DFT results

When cleavage along a (111) plane doped with Pb at Rh sites in cubic Rh [#225] (Pb at the cleaved surface after relaxation, Pb areal density 4.0 nm⁻², i.e. 1 per 4 in-plane primitive cells, uncharged cell, interlayer spacing 2.19 Å at the cut) is calculated with r2SCAN (remark: r2SCAN probably overstates the clean faces' magnetism), the Bader charge of Pb is 0.48 e, the shortest Pb-Rh distance is 2.808 Å and the height of Pb above the outermost host atom is 0.82 Å.